First-principles data

Q: What does DFT-PBEsol give for antipolar Pbca-Hf$_{0.5}$Zr$_{0.5}$O$_2$ with 12.5% of the host cations replaced by terbium and 3.12% of the oxygen sites left vacant to compensate (unstressed, disorder represented by a single Hf$_{14}$Zr$_{14}$Tb$_4$O$_{62}$ quasirandom cell) (remark: not checked against measurements)?
A: The minimum pseudocubic lattice parameter is 5.061 Å, the second-longest pseudocubic lattice parameter is 5.123 Å and the largest pseudocubic lattice parameter is 5.255 Å.

Task: estimate the DFT-r2SCAN result for antipolar orthorhombic (Pbca) ZrO2 with Se on 1.56% of the anion sites (unstrained Zr$_{32}$O$_{63}$Se supercell) (remark: not checked against measurements).
Answer: minimum pseudocubic lattice parameter 5.070 Å, second-longest pseudocubic lattice parameter 5.113 Å and largest pseudocubic lattice parameter 5.293 Å